Computed values

1. tetragonal CaLa2Mg intermetallic (space group P4mm), at the lattice parameters of CaLa2Zn: HSE density of states within about 0.2 eV of the Fermi energy 1.018 states/eV per atom, average band velocity magnitude at EF 2.766 10⁵ m/s
2. CaZrPt2Sn (space group I-4m2): HSE lowest Γ-point phonon frequency excluding acoustic modes (imaginary reported as negative) 79.59 cm-1
3. trigonal PtNiCuAl3 intermetallic (space group P3m1), +2.4% uniaxial deformation along [1-100]: r²SCAN density of states within about 0.2 eV of the Fermi energy 0.242 states/eV per atom, direction-averaged Drude plasma frequency 6.177 eV, (ρλ)_avg over directions 11.86 10⁻¹⁶ Ω m², axial stress under uniaxial loading (tensile positive) 3.166 GPa
4. trigonal PtSrTeO6 (space group P312), -4.5% (0001) biaxial strain, out-of-plane dimension fixed: vdW-DF3-opt1 ΔE vs. the undeformed cell 66.73 meV atom⁻¹, mean in-plane stress σ∥ (positive = tensile) -17.96 GPa
5. Si4GeSn3 (space group Cmm2), +4.5% biaxial strain in the (001) plane, other dimensions held: GGA-PBEsol computed energy band gap 0.00 eV
6. tetragonal Sr2TeF2 (space group I4/mmm): r²SCAN volume per atom 22.9 Å³/atom
7. cubic magnesium fluosilicate (MgSiF6) (space group Fm-3m): GGA-PBEsol (remark: without LO-TO splitting) top zone-centre optical mode 734 cm-1
8. TiAl3-type Pd3V, strained +3% in shear between [100] and [001]: GAM density of states within about 0.2 eV of the Fermi energy 1.133 states/eV per atom, average band velocity magnitude at EF 2.486 10⁵ m/s, degree of spin polarisation around EF 44.38 %, largest local spin magnetic moment μ_spin 1.898 Bohr magnetons
9. cubic Ba2RuAlO6 (barium ruthenium aluminum oxide) (space group Fm-3m): rSCAN (remark: not the ground state) magnetization M 0.30 μB/atom
10. LiNa2CuO2 (space group I4/mmm): HSE computed energy band gap 3.35 eV
11. Li2BaS2 (space group I4/mmm): PBEsol+D3(BJ) E_form -1.80 eV atom⁻¹
12. orthorhombic RuIrMn2Y2Ge4 (space group C222): HSE density of states within about 0.4 eV of the Fermi energy 0.343 states/eV per atom, degree of spin polarisation around EF 23.69 %, largest local spin magnetic moment μ_spin 3.956 Bohr magnetons, excess enthalpy over a mechanical mixture of I-4m2 YMnRuGe2 and I-4m2 YMnIrGe2 1.438 meV atom⁻¹